We ran r²SCAN+rVV10 shifted to the HSE06 gap on Sc(NH3)3Cl3 (space group P-1) and found that its direct absorption onset at α = 1 μm⁻¹ is 5.92 eV, its computed onset–gap separation (E_onset − E_gap) is 0.12 eV, its direct absorption onset at α = 10 μm⁻¹ is 6.07 eV, its α at 589 nm (direct transitions only) is 0.00 per μm and its ideal solar cell efficiency for a 0.5 μm thick absorber with direct absorption only is 0.0 %.
We ran r²SCAN+rVV10 shifted to the HSE06 gap on C15H11NO2 (space group P-1) and found that its direct absorption onset at α = 1 μm⁻¹ is 3.62 eV, its computed onset–gap separation (E_onset − E_gap) is 0.10 eV, its direct absorption onset at α = 10 μm⁻¹ is 4.45 eV, its α at 589 nm (direct transitions only) is 0.00 per μm and its ideal solar cell efficiency for a 0.5 μm thick absorber with direct absorption only is 0.8 %.
We ran r²SCAN+rVV10 shifted to the HSE06 gap on K2SnCl4 (space group Cmmm) and found that its direct absorption onset at α = 1 μm⁻¹ is 4.12 eV, its computed onset–gap separation (E_onset − E_gap) is 0.41 eV, its direct absorption onset at α = 10 μm⁻¹ is 4.83 eV, its α at 589 nm (direct transitions only) is 0.00 per μm and its ideal solar cell efficiency for a 0.5 μm thick absorber with direct absorption only is 0.0 %.
When ordered Sr0.25Ca0.75S (space group P4/mmm) is calculated with r²SCAN shifted to the HSE06 gap, the direct absorption onset at α = 1 μm⁻¹ is 4.07 eV, the computed onset–gap separation (E_onset − E_gap) is 0.65 eV, the direct absorption onset at α = 10 μm⁻¹ is 4.25 eV, the α at 589 nm (direct transitions only) is 0.00 per μm and the ideal solar cell efficiency for a 0.5 μm thick absorber with direct absorption only is 0.1 %.
We ran r²SCAN shifted to the HSE06 gap on AcMgIO6 (space group P312) and found that its direct absorption onset at α = 1 μm⁻¹ is 5.29 eV, its computed onset–gap separation (E_onset − E_gap) is 0.73 eV, its direct absorption onset at α = 10 μm⁻¹ is 5.61 eV, its α at 589 nm (direct transitions only) is 0.00 per μm and its ideal solar cell efficiency for a 0.5 μm thick absorber with direct absorption only is 0.0 %.
When C18H14CuN8O8S2 (space group P-1) is calculated with r²SCAN+rVV10 shifted to the HSE06 gap, the direct absorption onset at α = 1 μm⁻¹ is 2.98 eV, the computed onset–gap separation (E_onset − E_gap) is 0.23 eV, the direct absorption onset at α = 10 μm⁻¹ is 3.72 eV, the α at 589 nm (direct transitions only) is 0.00 per μm and the ideal solar cell efficiency for a 0.5 μm thick absorber with direct absorption only is 4.5 %.
We ran r²SCAN shifted to the HSE06 gap on RbBa(CO3)F (space group P-6m2) and found that its direct absorption onset at α = 1 μm⁻¹ is 6.86 eV, its computed onset–gap separation (E_onset − E_gap) is 1.15 eV, its direct absorption onset at α = 10 μm⁻¹ is 8.38 eV, its α at 589 nm (direct transitions only) is 0.00 per μm and its ideal solar cell efficiency for a 0.5 μm thick absorber with direct absorption only is 0.0 %.
We ran r²SCAN+rVV10 shifted to the HSE06 gap on C28H24CoN6O8 (space group P-1) and found that its direct absorption onset at α = 1 μm⁻¹ is 3.60 eV, its computed onset–gap separation (E_onset − E_gap) is 0.09 eV, its direct absorption onset at α = 10 μm⁻¹ is 5.57 eV, its α at 589 nm (direct transitions only) is 0.00 per μm and its ideal solar cell efficiency for a 0.5 μm thick absorber with direct absorption only is 1.0 %.
We ran r²SCAN+U shifted to the HSE06 gap on NiV2O6 (space group Amm2) and found that its direct absorption onset at α = 1 μm⁻¹ is 3.37 eV, its computed onset–gap separation (E_onset − E_gap) is 0.14 eV, its direct absorption onset at α = 10 μm⁻¹ is 4.16 eV, its α at 589 nm (direct transitions only) is 0.00 per μm and its ideal solar cell efficiency for a 0.5 μm thick absorber with direct absorption only is 1.8 %.
We ran r²SCAN+rVV10 shifted to the HSE06 gap on C16H10BrNO2 (space group P-1) and found that its direct absorption onset at α = 1 μm⁻¹ is 3.54 eV, its computed onset–gap separation (E_onset − E_gap) is 0.27 eV, its direct absorption onset at α = 10 μm⁻¹ is 4.17 eV, its α at 589 nm (direct transitions only) is 0.00 per μm and its ideal solar cell efficiency for a 0.5 μm thick absorber with direct absorption only is 0.7 %.
When Fr2SeCl4 (space group I4/mmm) is calculated with r²SCAN+rVV10 shifted to the HSE06 gap, the direct absorption onset at α = 1 μm⁻¹ is 4.76 eV, the computed onset–gap separation (E_onset − E_gap) is 1.29 eV, the direct absorption onset at α = 10 μm⁻¹ is 4.79 eV, the α at 589 nm (direct transitions only) is 0.00 per μm and the ideal solar cell efficiency for a 0.5 μm thick absorber with direct absorption only is 0.3 %.
When BiCoSeO6 (space group P-31c) is calculated with r²SCAN+U shifted to the HSE06 gap, the direct absorption onset at α = 1 μm⁻¹ is 3.24 eV, the computed onset–gap separation (E_onset − E_gap) is 0.19 eV, the direct absorption onset at α = 10 μm⁻¹ is 3.86 eV, the α at 589 nm (direct transitions only) is 0.00 per μm and the ideal solar cell efficiency for a 0.5 μm thick absorber with direct absorption only is 2.4 %.
When BaAl2TeO6 (space group C2/c) is calculated with r²SCAN shifted to the HSE06 gap, the direct absorption onset at α = 1 μm⁻¹ is 4.68 eV, the computed onset–gap separation (E_onset − E_gap) is 0.02 eV, the direct absorption onset at α = 10 μm⁻¹ is 4.95 eV, the α at 589 nm (direct transitions only) is 0.00 per μm and the ideal solar cell efficiency for a 0.5 μm thick absorber with direct absorption only is 0.0 %.
When K2InPuCl6 (space group P21/c) is calculated with r²SCAN+rVV10 shifted to the HSE06 gap, the direct absorption onset at α = 1 μm⁻¹ is 3.45 eV, the computed onset–gap separation (E_onset − E_gap) is 0.34 eV, the direct absorption onset at α = 10 μm⁻¹ is 5.53 eV, the α at 589 nm (direct transitions only) is 0.00 per μm and the ideal solar cell efficiency for a 0.5 μm thick absorber with direct absorption only is 0.8 %.
We ran r²SCAN+rVV10 shifted to the HSE06 gap on K(NH3)OH (space group C2/m) and found that its direct absorption onset at α = 1 μm⁻¹ is 5.89 eV, its computed onset–gap separation (E_onset − E_gap) is 0.23 eV, its direct absorption onset at α = 10 μm⁻¹ is 6.59 eV, its α at 589 nm (direct transitions only) is 0.00 per μm and its ideal solar cell efficiency for a 0.5 μm thick absorber with direct absorption only is 0.0 %.
We ran r²SCAN+U+rVV10 shifted to the HSE06 gap on Fe(NO3)3·5H2O (space group P-1) and found that its direct absorption onset at α = 1 μm⁻¹ is 3.41 eV, its computed onset–gap separation (E_onset − E_gap) is 0.03 eV, its direct absorption onset at α = 10 μm⁻¹ is 4.81 eV, its α at 589 nm (direct transitions only) is 0.00 per μm and its ideal solar cell efficiency for a 0.5 μm thick absorber with direct absorption only is 1.1 %.